Simulation summary

| crystal | symmetry | case | method | remark | initial-state Zr 3d binding-energy shift from the perfect crystal (one atom 3.6 Å from the defect's centre) [eV] | initial-state Zr 3d binding-energy shift from the perfect crystal (one atom 4.5 Å from the defect's centre) [eV] |
|---|---|---|---|---|---|---|
| ordered Hf0.5Zr0.5O2 | Pc, no. 7 | substitutional La on the Zr site complexed with substitutional Al on the Hf site, polar orthorhombic phase, Hf and Zr in alternate (001) planes, charge -2 | DFT-r2SCAN | such values missed their lab check, which had only other elements | -0.57 | -0.27 |